According to LDA, a substitutional germanium impurity at the aluminum site in AlGaB4N6 [#156] (1-in-4 replacement) has a calculated largest eigenvalue gap in the neighborhood of the Fermi level of 1.844 eV and a calculated gap between the highest occupied and lowest unoccupied levels of 0.359 eV.
According to LDA, a neutral oxygen vacancy (3-fold site) in polar orthorhombic ZrO2 (cell size N_atoms = 24) has a calculated largest eigenvalue gap in the neighborhood of the Fermi level of 2.622 eV and a calculated gap between the highest occupied and lowest unoccupied levels of 0.790 eV. Measurements on undoped ZrO2 (monoclinic, P21/c) find a band gap of 5.83 eV (direct).
At the HSE06@PBE level, a substitutional silicon impurity at the hafnium site (site 1 of 2) in ZrHf3O8 [#121] (1-in-6 replacement) shows a calculated largest eigenvalue gap in the neighborhood of the Fermi level of 6.143 eV and a calculated gap between the highest occupied and lowest unoccupied levels of 6.143 eV.
According to RPBE, S substituting for F in CaF2 [Fm-3m] (1 in 32) has a calculated largest eigenvalue gap in the neighborhood of the Fermi level of 5.309 eV and a calculated gap between the highest occupied and lowest unoccupied levels of 0.000 eV. In experiments on undoped CaF2 (Fm-3m), the band gap is 12.0 eV (298 K).
According to PBE, a neutral sodium vacancy in Na3H6VO7 [#146] (cell size N_atoms = 34) has a calculated largest eigenvalue gap in the neighborhood of the Fermi level of 3.856 eV and a calculated gap between the highest occupied and lowest unoccupied levels of 0.000 eV.
According to PBEsol, Sc3In2AlN6 [Cm] has a calculated largest eigenvalue gap in the neighborhood of the Fermi level of 1.272 eV and a calculated gap between the highest occupied and lowest unoccupied levels of 1.272 eV.
At the HSE06@PBE level, a substitutional gallium impurity at the silicon site (site 3 of 4) in SiO2 [#5] (doped with 12.5% gallium) shows a calculated largest eigenvalue gap in the neighborhood of the Fermi level of 6.133 eV, a calculated gap between the highest occupied and lowest unoccupied levels of 0.532 eV, a M_tot per cell of 1 μB and a max. atomic spin moment m_s of 0.154 μB. As measured, undoped SiO2 (phase not stated) has a band gap of 9.0 eV (indirect).
According to LDA, CrWSe4 [#187] has a calculated largest eigenvalue gap in the neighborhood of the Fermi level of 0.323 eV and a calculated gap between the highest occupied and lowest unoccupied levels of 0.323 eV.